Calculated properties

[rev-vdW-DF2//r²SCAN+rVV10] clean Ge(001)-2×1, reaction PH3(g) → PH2* + H* (dissociative adsorption; PH2 goes to the B atom and H to the Ge atom) at the two atoms of one dimer (bare Ge and bare B), 2.56 nm² cell (remark: r2SCAN+rVV10 missed its lab check on barriers): activation barrier (from the adsorbed state) = 0.84 eV, transition-state energy (relative to the separated reactants) = -0.36 eV, reverse barrier = 0.93 eV
[r²SCAN on HSE06 geometries] diamond (carbon), substitutional sodium, q = -1, S = 1, near-C2v point group: net spin on all the C atoms = 1.90 electrons, net spin on all the Na atoms = 0.10 electrons
[PBEsol] Ir (iridium) (Fm-3m), Hf randomly substituted for Ir, 2.9 defects per 100 lattice sites: root-mean-square displacement of the atoms from their lattice sites = 0.03 Å, largest principal strain against the perfect crystal at equal volume (in any cell, uncertain by up to 2 points) = 0.1 %
[rev-vdW-DF2] step Ru(acac)3* → Ru(CH3C(O)CHC(CH2)O)(acac)2* + H* on the (0001) face of ruthenium precovered by 15.7 Si atoms per nm², 1.59 nm² cell, acac: acetylacetonate (remark: this method missed its lab check on clean surfaces' barriers; the search may have missed a lower arrangement of the layer; it binds differently on the clean surface; the clean surface's cell may differ in width): energy of the transition state less that on the clean surface, both relative to the gas = 2.64 eV
[r²SCAN on r²SCAN+rVV10 geometries] clean β-Si3N4(0001) surface, surface N atom (bonded to 2 Si, and to Si of the adsorbate; 0.2 Å below the adsorbate-free surface's top heavy atom) beside intact adsorbed SiH2(NHtBu)2, adsorption density 0.67 nm⁻² (remark: the surface is metastable, as it has a lower form; partly dissociated, with a bond stretched by over 18%; at best metastable, as a reacted form is lower): Bader charge of N (ground state) = -2.30 e, Bader charge of N (with the core hole, counting its charge) = -1.72 e
[r2SCAN] vacancy-compensated Sc-doped Pca2₁ Hf0.25Zr0.75O2, Sc on 12.5% of cation sites and vacancies on 3.12% of O sites, zero external stress, one special quasi-random Zr21Hf7Sc4O62 cell, domain-wall-free switching with interchange of the spacer and polar layers (remark: not checked against measurements): switching barrier = 30.6 meV per formula unit, energy of the reversed state relative to the start, with the dopants left in place = 25.1 meV per formula unit, spontaneous polarization (half the charge switched along c) = 38.3 μC/cm²
[RPBE//r²SCAN+rVV10] bare Cu(111), reaction NH3 → NH2* + H* (dissociative adsorption), 0.88 nm² cell (remark: not checked against measurements): adsorption energy before reaction (negative if bound) = -0.19 eV, reaction energy (from the separated reactants to the product) = 0.73 eV, reaction energy (from the separated reactants to the product, at the best site found) = 0.60 eV
[rev-vdW-DF2] *AlI3 → *AlI2 + *I on NiAl(100) (Al-terminated) (remark: this method missed its lab check; it probably has a faster way to split): activation barrier from the adsorbed reactant = 0.11 eV, energy of the transition state relative to the gas-phase reactant = -3.03 eV